Computed values

compound  case  theory  remark  adsorption energy (negative if bound) [eV]  adsorption energy (against half a free F2 molecule) [eV]
atomic F adsorbed on α-quartz SiO2(0001) with 9.7 F per nm²  coverage 0.70 per nm²  rev-vdW-DF2//r2SCAN+rVV10  not checked against measurements; a bond of the surface opens  -1.05  0.13